First-principles data

* TiCdCl6, Hf-on-Ti substitution in a sheet, 1 in 4: r²SCAN ionization potential (IP) 8.19 eV
* ZrTaN2 in C2/m, (010) surface, 4.6 Å film: PBEsol density of states within about 0.2 eV of the Fermi energy 0.719 states/eV per atom